DFT (r2SCAN) predicts that Sr2In6Sn (P-3m1, no. 164) has an elastic shear modulus of 15.0 GPa, a Young's modulus (Y) of 40.2 GPa, a Poisson's ratio of 0.34, a mass density of 6.31 g/cc, a bulk modulus B of 41.1 GPa and a universal elastic anisotropy index of 0.42.
DFT (r2SCAN) gives SrPd2SnP (P4/nmm, no. 129) an average Bader volume of Sr of 18.0 Å³, an average Bader volume of Pd of 20.6 Å³, an average Bader volume of Sn of 22.8 Å³ and an average Bader volume of P of 19.2 Å³.
DFT (r2SCAN) predicts that Mn3Pd4Ge (I4/mmm, no. 139) has a distance between the nearest manganese and palladium atoms of 2.69 Å and a distance between the nearest palladium and germanium atoms of 2.69 Å.
r2SCAN+U gives CsK2CeF6 (R3, no. 146) an average Bader volume of Cs of 37.9 Å³, an average Bader volume of K of 20.2 Å³, an average Bader volume of Ce of 19.3 Å³ and an average Bader volume of F of 19.2 Å³.
r2SCAN+U+rVV10 gives NaW2O2Cl6 (Imm2) a free-carrier plasma frequency of 2.07 eV, a Fermi-surface rms average of vF of 6.90 ×10⁵ m/s, a λ × ρ0 of 79.8 ×10⁻¹⁶ Ω m², a ħω_p,min of 0.03 eV, a Drude plasma energy (maximum over directions) of 3.59 eV and a ρλ product along the best axis of 26.6 ×10⁻¹⁶ Ω m².
r2SCAN+U+rVV10 shifted to the HSE06 gap gives MnSnI4 (C2/m, no. 12) a computed offset of the absorption onset above the band gap of 0.23 eV, a direct absorption edge (α = 10 μm⁻¹) of 3.22 eV, an optical absorption coefficient for vertical transitions at a wavelength of 589 nm of 0.00 per μm and a η_max of an ideal 0.5 μm thick solar cell (direct transitions only) of 5.6 %.
DFT (r2SCAN) gives Ni2IrSn4 (C2/m, no. 12) a Re(ε) at 633 nm of 2.6 and an ε2 at 633 nm of 21.
r2SCAN+U+rVV10 gives NaCo2(SO3)2(OH)·H2O (P-1, no. 2) (remark: One compound that might be among its lowest competing phases, Co9S8 (structure by analogy, space group C222, with 34 atoms in its primitive cell), went uncalculated, so the energy above the hull may be too low) an E_above_hull of 78 meV atom⁻¹.
DFT (r2SCAN) predicts that L21 Ni2MnSi has a lightness in the CIE L*a*b* color space of 71, a CIELAB red-green coordinate a* of -12, a CIELAB yellow-blue coordinate b* of 2 and a CIELAB chroma of 13.
DFT (r2SCAN) predicts that Cu2U3S7 (P6_3, no. 173) has a conduction-band effective mass of 6.40 m_0.
DFT (r2SCAN) gives NiRu5Ga6 (Immm) a 3d orbital population per Ni atom (occupied states) of 8.9, a centre of gravity of the occupied Ni 3d states with respect to the Fermi energy of -1.73 eV, a 4d orbital population per Ru atom (occupied states) of 7.5, a centre of gravity of the occupied Ru 4d states with respect to the Fermi energy of -2.07 eV, a 4s orbital population per Ga atom (occupied states) of 1.0 and a centre of gravity of the occupied Ga 4s states with respect to the Fermi energy of -7.48 eV.
r2SCAN+U gives Rb2KCoF6 (C2/m) a conduction-band density-of-states effective mass of 25 m_0, an effective density of states at the conduction band edge at room temperature of 3.1e+21 cm^-3, an energy of the next same-spin conduction band above the lowest conduction band of 0.18 eV, an effective hole mass for density of states calculations of 27 m_0, an effective density of states for holes at room temperature of 3.4e+21 cm^-3 and an energy offset ΔE to the next same-spin valence band of 0.04 eV.
DFT (r2SCAN) gives Mo3Al2Si4 (C2) a distance between the nearest molybdenum and silicon atoms of 2.52 Å, a nearest-neighbour spacing d(Si–Si) of 2.54 Å and a distance between the nearest aluminum and silicon atoms of 2.55 Å.
DFT (r2SCAN) predicts that YMnSi (Pnma, no. 62) has an avg. Bader charge (Y) of 1.57 e, an avg. Bader charge (Mn) of 0.13 e and an avg. Bader charge (Si) of -1.70 e.
r2SCAN shifted to the HSE06 gap predicts that NbOsSb (F-43m, no. 216) has a zero-frequency electronic refractive index of 4.23, a high-frequency dielectric constant of 17.9, a real part of the complex refractive index at 589 nm of 6.01, a direct absorption edge (α = 1 μm⁻¹) of 2.25 eV, a computed offset of the absorption onset above the band gap of 1.32 eV and a direct absorption edge (α = 10 μm⁻¹) of 2.25 eV.
hybrid DFT (HSE06) predicts that NaBi2IrO6 (P2_1/c, no. 14) has a computed direct band gap of 1.54 eV.
r2SCAN+rVV10 predicts that Ba5P3 (P63/mcm) has a number of electrons outside the atoms per formula unit of 0.30.
r2SCAN+rVV10 predicts that AlSbSe4 (C2/m, no. 12) has a bare Drude plasma energy of 1.82 eV, a smallest principal Drude plasma energy ħω_p of 1.49 eV, a lowest bulk plasmon energy of 18.55 eV, an αs (opaque sample) of 73 %, a visible light transmission (VLT) through a 10 nm film of 61 % and a bandwidth of hyperbolic dispersion of 0.00 eV.
r2SCAN+rVV10 predicts that La4SnTe2S (Imma) has an interband contribution to ε2 at 0.5 eV of 21, an interband contribution to ε2 at 0.75 eV of 8.9, an interband contribution to ε2 at 1 eV of 6.1, an interband contribution to ε2 at 1.25 eV of 5.7, an interband contribution to ε2 at 1.5 eV of 6.9 and an interband contribution to ε2 at 2 eV of 7.5.
r2SCAN+rVV10 predicts that Ac2NSeBr (C2/m) has an effective mass of holes in the b direction of 0.80 m_0 and a hole effective mass along a of 7.3 m_0.
r2SCAN+U+rVV10 gives Li4MnBr6F (F-43m, no. 216) a free-carrier plasma frequency of 0.95 eV, a Fermi-surface rms average of vF of 1.48 ×10⁵ m/s, a λ × ρ0 of 97.7 ×10⁻¹⁶ Ω m² and a charge-current spin polarization Pj of 100 %.
DFT (r2SCAN) predicts that Ga4SnO7 (Pmn2_1, no. 31) has an effective mass of electrons along the crystallographic c axis of 0.53 m_0, an electron mass parallel to the b-axis of 0.67 m_0 and an electron effective mass me* along the a direction of 1.8 m_0.
DFT (r2SCAN) predicts that La6N5S (C2/m, no. 12) has an interband contribution to ε2 at 3 eV of 3.6 and an interband contribution to ε2 at 5 eV of 6.9.
DFT (r2SCAN) gives TiRh (Cmcm, no. 63) an avg. Bader charge (Ti) of 1.48 e and an avg. Bader charge (Rh) of -1.48 e.